Calculated properties

interstitial-type H defect near the boundary of non-crystalline Al2O3 on non-crystalline SiO2, 1.5 Å into the amorphous SiO2 from interface 2, bonded to 1 O at charge +1, bonded to 1 Al at charge -1 by HISS (remark: one site in one model; the same calculation in HSE06 missed its lab check) → E(+1/-1) − EV, with EV of amorphous Al2O3 4.75 eV